Computed values

B$_{2}$NP (space group P3m1, No. 156), (11$\bar{2}$0) biaxial strain, ε = -1.5% | PBEsol on HSE06 bands + spin-orbit coupling | hole mobility at 300 K (in the strained plane, on average) 710.6 cm²/(V s)
Sc$_{2}$CS (space group R3m, No. 160) | PBEsol on HSE06 bands + spin-orbit coupling (remark: doubtful) | hole mobility at 300 K (in the strained plane, on average) 70.65 cm²/(V s) | hole mobility at 300 K (normal to the strained plane) 196.5 cm²/(V s)